Task: estimate the r2SCAN result for an In atom (bonded to 5 O and 1 H; to 6 O without the defect; 1.95 Å from the defect) at an O vacancy holding one H (charge -1; as H on metal; the missing O was bonded to 2 In and 1 Zn; nearest metals In at 2.0 Å, In at 2.1 Å, Zn at 2.7 Å, Zn at 3.5 Å and In at 3.6 Å) in low-density a-InGaZnO$_4$ (ρ = 5.53 g/cm³) (remark: such values missed their lab check, which had only other elements; a learned potential made the glass; it may ionize in a larger cell; metals trap two of the electrons, and in HSE06 such forms are almost never as stable as charge +1).
Answer: ¹¹⁵In quadrupolar coupling constant C_Q 249 MHz and asymmetry parameter η of the electric field gradient tensor 0.50

Task: estimate the r2SCAN result for an In atom (neighbours O at 2.05, 2.10, 2.10, 2.14 and 2.26 Å; nearest metal In at 3.07 Å; 2.22 Å from the defect) at an O vacancy (charge +2; the missing O was bonded to 3 In and 1 Zn; nearest metals In at 2.2 Å, In at 2.2 Å, In at 2.4 Å, Zn at 2.9 Å and In at 3.6 Å) in amorphous In-Ga-Zn oxide (In:Ga:Zn = 2:1:1) (remark: such values missed their lab check, which had only other elements; a learned potential made the glass; includes a lasting rearrangement of the glass).
Answer: ¹¹⁵In quadrupolar coupling constant C_Q 467 MHz and asymmetry parameter η of the electric field gradient tensor 0.38